Simulation summary

polar orthorhombic (Pca21) Hf$_{0.5}$Zr$_{0.5}$O$_{2}$, (001) film, +2% biaxial strain, Hf$_{16}$Zr$_{16}$O$_{64}$ SQS cell, single domain, axis 1 = long axis, axis 3 ∥ P (fluorite reference) | r²SCAN+rVV10 (remark: not checked against measurements) | out-of-plane d$_{33}$,f of a substrate-clamped film: -6.04 pm/V
polar Pca2₁ Hf$_{0.5}$Zr$_{0.5}$O$_{2}$ containing Mg on 3.12% of cation sites together with compensating O-site vacancies on 1.56% of O sites, (111) film, -3% biaxial strain, Zr$_{16}$Hf$_{15}$MgO$_{63}$ SQS cell, single domain, axis 1 = long axis, axis 3 ∥ P (fluorite reference) | PBEsol (remark: not checked against measurements) | out-of-plane d$_{33}$,f of a substrate-clamped film: -4.40 pm/V
polar Pca2₁ Hf$_{0.5}$Zr$_{0.5}$O$_{2}$ containing Zn on 3.12% of cation sites together with compensating O-site vacancies on 1.56% of O sites, (001) film, -2% biaxial strain, Zr$_{16}$Hf$_{15}$ZnO$_{63}$ SQS cell, single domain, axis 1 = long axis, axis 3 ∥ P (fluorite reference) | r²SCAN+rVV10 (remark: not checked against measurements) | out-of-plane d$_{33}$,f of a substrate-clamped film: -1.85 pm/V
polar orthorhombic (Pca21) Hf0.5Zr0.5O2 with uncompensated vacancies on 1.56% of the O sites, (001) film at +2% biaxial strain, one quasi-random Hf16Zr16O63 cell, single domain, axis 1 the long one and 3 along the polarization as counted from fluorite | LDA (remark: not checked against measurements) | out-of-plane d$_{33}$,f of a substrate-clamped film: -7.23 pm/V
wurtzite AlN co-doped with Zn (16.7% of cation sites) and Si (16.7% of cation sites), film orientation (0001), -2% biaxial strain, single quasi-random Al$_{32}$Zn$_{8}$Si$_{8}$N$_{48}$ supercell, mono-domain | LDA (remark: the same calculation in r2SCAN+rVV10 missed its lab check) | out-of-plane d$_{33}$,f of a substrate-clamped film: 2.30 pm/V
wurtzite AlN co-doped with Mg (16.7% of cation sites) and Ta (8.33% of cation sites), film orientation (0001), 0% biaxial strain, single quasi-random Al$_{36}$Mg$_{8}$Ta$_{4}$N$_{48}$ supercell, mono-domain | r²SCAN+rVV10 (remark: this method missed its lab check) | out-of-plane d$_{33}$,f of a substrate-clamped film: 6.38 pm/V
wurtzite ZnO with Be on 25% of the cation sites, (0001) film at 0% biaxial strain, one quasi-random Zn36Be12O48 cell, single domain | r²SCAN+rVV10 (remark: this method missed its lab check) | out-of-plane d$_{33}$,f of a substrate-clamped film: 4.47 pm/V
polar Pca2₁ HfO$_{2}$ containing In on 6.25% of cation sites together with compensating O-site vacancies on 1.56% of O sites, (111) film, +2% biaxial strain, Hf$_{30}$In$_{2}$O$_{63}$ SQS cell, single domain, axis 1 = long axis, axis 3 ∥ P (fluorite reference) | r²SCAN+rVV10 (remark: not checked against measurements) | out-of-plane d$_{33}$,f of a substrate-clamped film: -0.60 pm/V
polar Pca2₁ ZrO$_{2}$ containing Ca on 3.12% of cation sites together with compensating O-site vacancies on 1.56% of O sites, (001) film, -2% biaxial strain, Zr$_{31}$CaO$_{63}$ SQS cell, single domain, axis 1 = long axis, axis 3 ∥ P (fluorite reference) | r²SCAN+rVV10 (remark: not checked against measurements; functionals disagree widely) | out-of-plane d$_{33}$,f of a substrate-clamped film: -2.21 pm/V
polar orthorhombic (Pca21) ZrO2 with Al on 6.25% of the cation sites and compensating vacancies on 1.56% of the O sites, (001) film at 0% biaxial strain, one quasi-random Zr30Al2O63 cell, single domain, axis 1 the long one and 3 along the polarization as counted from fluorite | r2SCAN (remark: not checked against measurements) | out-of-plane d$_{33}$,f of a substrate-clamped film: -2.71 pm/V
polar Pca2₁ ZrO$_{2}$ containing La on 6.25% of cation sites together with compensating O-site vacancies on 1.56% of O sites, (001) film, +3% biaxial strain, Zr$_{30}$La$_{2}$O$_{63}$ SQS cell, single domain, axis 1 = long axis, axis 3 ∥ P (fluorite reference) | PBEsol (remark: not checked against measurements) | out-of-plane d$_{33}$,f of a substrate-clamped film: -9.06 pm/V
ZnO (wurtzite, P6_3mc), coherently strained (0001) film, 0% biaxial, one polarization domain | PBEsol (remark: not checked against measurements; may be wrong, to judge by measurements) | out-of-plane d$_{33}$,f of a substrate-clamped film: 5.74 pm/V
wurtzite Al$_{0.75}$Sc$_{0.25}$N with 8.33% Y on the cation sublattice, film orientation (0001), +1% biaxial strain, single quasi-random Al$_{32}$Sc$_{12}$Y$_{4}$N$_{48}$ supercell, mono-domain | r²SCAN+rVV10 (remark: this method missed its lab check) | out-of-plane d$_{33}$,f of a substrate-clamped film: 12.81 pm/V
wurtzite ZnO with 25% Ca on the cation sublattice, film orientation (0001), -3% biaxial strain, single quasi-random Zn$_{36}$Ca$_{12}$O$_{48}$ supercell, mono-domain | r²SCAN+rVV10 (remark: this method missed its lab check) | out-of-plane d$_{33}$,f of a substrate-clamped film: 6.86 pm/V
wurtzite AlN with 33.3% Lu on the cation sublattice, film orientation (0001), +1% biaxial strain, single quasi-random Al$_{32}$Lu$_{16}$N$_{48}$ supercell, mono-domain | r2SCAN (remark: the same calculation in r2SCAN+rVV10 missed its lab check) | out-of-plane d$_{33}$,f of a substrate-clamped film: 11.12 pm/V
wurtzite Al$_{0.67}$Sc$_{0.33}$N with 16.7% Ga on the cation sublattice, film orientation (0001), -2% biaxial strain, single quasi-random Al$_{24}$Sc$_{16}$Ga$_{8}$N$_{48}$ supercell, mono-domain | PBEsol (remark: the same calculation in r2SCAN+rVV10 missed its lab check) | out-of-plane d$_{33}$,f of a substrate-clamped film: 6.61 pm/V
polar orthorhombic (Pca21) HfO$_{2}$, (011) thin film under -2% epitaxial strain, equal biaxial, single-domain, Cartesian 1 along the longest lattice vector, 3 along +P with fluorite as the zero of polarization | r²SCAN+rVV10 (remark: not checked against measurements) | out-of-plane d$_{33}$,f of a substrate-clamped film: -0.64 pm/V
wurtzite Al$_{0.67}$Sc$_{0.33}$N with 8.33% B on the cation sublattice, film orientation (0001), -1% biaxial strain, single quasi-random Al$_{28}$Sc$_{16}$B$_{4}$N$_{48}$ supercell, mono-domain | r²SCAN+rVV10 (remark: this method missed its lab check) | out-of-plane d$_{33}$,f of a substrate-clamped film: 8.40 pm/V
polar orthorhombic (Pca21) ZrO$_{2}$, (111) thin film under +1% epitaxial strain, equal biaxial, single-domain, Cartesian 1 along the longest lattice vector, 3 along +P with fluorite as the zero of polarization | PBEsol (remark: not checked against measurements) | out-of-plane d$_{33}$,f of a substrate-clamped film: -1.63 pm/V
polar Pca2₁ Hf$_{0.5}$Zr$_{0.5}$O$_{2}$ containing Ca on 3.12% of cation sites together with compensating O-site vacancies on 1.56% of O sites, (111) film, +1% biaxial strain, Zr$_{16}$Hf$_{15}$CaO$_{63}$ SQS cell, single domain, axis 1 = long axis, axis 3 ∥ P (fluorite reference) | r2SCAN (remark: not checked against measurements) | out-of-plane d$_{33}$,f of a substrate-clamped film: -1.60 pm/V
Ti-doped polar orthorhombic Hf$_{0.5}$Zr$_{0.5}$O$_{2}$ (Pca2₁) with Ti on 6.25% of cation sites, (001) film, +3% biaxial strain, Hf$_{15}$Zr$_{15}$Ti$_{2}$O$_{64}$ SQS cell, single domain, axis 1 = long axis, axis 3 ∥ P (fluorite reference) | LDA (remark: not checked against measurements) | out-of-plane d$_{33}$,f of a substrate-clamped film: -7.48 pm/V
wurtzite GaN with Sc on 33.3% of the cation sites, (0001) film at -3% biaxial strain, one quasi-random Ga32Sc16N48 cell, single domain | PBEsol (remark: the same calculation in r2SCAN+rVV10 missed its lab check) | out-of-plane d$_{33}$,f of a substrate-clamped film: 2.56 pm/V
wurtzite Al0.75Sc0.25N with Y on 16.7% of the cation sites, (0001) film at -1% biaxial strain, one quasi-random Al28Sc12Y8N48 cell, single domain | PBEsol (remark: the same calculation in r2SCAN+rVV10 missed its lab check) | out-of-plane d$_{33}$,f of a substrate-clamped film: 12.89 pm/V
wurtzite ZnO with Cd on 25% of the cation sites, (0001) film at +3% biaxial strain, one quasi-random Zn36Cd12O48 cell, single domain | r2SCAN (remark: the same calculation in r2SCAN+rVV10 missed its lab check) | out-of-plane d$_{33}$,f of a substrate-clamped film: 15.03 pm/V
wurtzite BeO with 41.7% Zn on the cation sublattice, fully relaxed, single Be$_{28}$Zn$_{20}$O$_{48}$ SQS, single domain | r²SCAN+rVV10 (remark: not checked against measurements) | thin-film piezoelectric coefficient d33,f along c, substrate-clamped: 2.56 pm/V
Ce-doped polar orthorhombic Hf$_{0.5}$Zr$_{0.5}$O$_{2}$ (Pca2₁) with Ce on 6.25% of cation sites, (111) film, -1% biaxial strain, Hf$_{15}$Zr$_{15}$Ce$_{2}$O$_{64}$ SQS cell, single domain, axis 1 = long axis, axis 3 ∥ P (fluorite reference) | PBEsol (remark: not checked against measurements) | out-of-plane d$_{33}$,f of a substrate-clamped film: -3.03 pm/V
polar Pca2₁ HfO$_{2}$ containing Nd on 6.25% of cation sites together with compensating O-site vacancies on 1.56% of O sites, (001) film, +2% biaxial strain, Hf$_{30}$Nd$_{2}$O$_{63}$ SQS cell, single domain, axis 1 = long axis, axis 3 ∥ P (fluorite reference) | PBEsol (remark: not checked against measurements) | out-of-plane d$_{33}$,f of a substrate-clamped film: -6.32 pm/V
polar Pca2₁ ZrO$_{2}$ containing Ga on 6.25% of cation sites together with compensating O-site vacancies on 1.56% of O sites, (001) film, -2% biaxial strain, Zr$_{30}$Ga$_{2}$O$_{63}$ SQS cell, single domain, axis 1 = long axis, axis 3 ∥ P (fluorite reference) | r²SCAN+rVV10 (remark: not checked against measurements; functionals disagree widely) | out-of-plane d$_{33}$,f of a substrate-clamped film: -1.24 pm/V
polar orthorhombic (Pca21) Hf0.5Zr0.5O2 with La on 6.25% of the cation sites and compensating vacancies on 1.56% of the O sites, (001) film at -3% biaxial strain, one quasi-random Hf15Zr15La2O63 cell, single domain, axis 1 the long one and 3 along the polarization as counted from fluorite | r2SCAN (remark: not checked against measurements; functionals disagree widely) | out-of-plane d$_{33}$,f of a substrate-clamped film: -0.59 pm/V
polar orthorhombic (Pca21) HfO2 with Ba on 3.12% of the cation sites and compensating vacancies on 1.56% of the O sites, (001) film at +1% biaxial strain, one quasi-random Hf31BaO63 cell, single domain, axis 1 the long one and 3 along the polarization as counted from fluorite | r2SCAN (remark: not checked against measurements) | out-of-plane d$_{33}$,f of a substrate-clamped film: -4.56 pm/V
polar Pca2₁ ZrO$_{2}$ containing Mg on 3.12% of cation sites together with compensating O-site vacancies on 1.56% of O sites, (001) film, +2% biaxial strain, Zr$_{31}$MgO$_{63}$ SQS cell, single domain, axis 1 = long axis, axis 3 ∥ P (fluorite reference) | r²SCAN+rVV10 (remark: not checked against measurements) | out-of-plane d$_{33}$,f of a substrate-clamped film: -6.12 pm/V
wurtzite AlN with Ca on 16.7% of the cation sites and Ti on 16.7% of the cation sites, (0001) film at 0% biaxial strain, one quasi-random Al32Ca8Ti8N48 cell, single domain | LDA (remark: the same calculation in r2SCAN+rVV10 missed its lab check) | out-of-plane d$_{33}$,f of a substrate-clamped film: 7.59 pm/V